Simulation summary

- amorphous SiO2 film on amorphous InGaZnO4, Zn atom (bonded to 3 O at 1.86 to 2.25 Å, 1 Zn at 2.59 Å and 1 Ga at 2.79 Å; 1.7 Å from the defect's centre; 0.8 Å into the amorphous InGaZnO4 from the interface) at an O vacancy (charge 0; 2.2 Å into the amorphous InGaZnO4 from the interface) in a stack: hybrid DFT (HSE06) (remark: one small model of the interface) intrinsic-atomic-orbital (IAO) charge of Zn (ground state) 1.37 e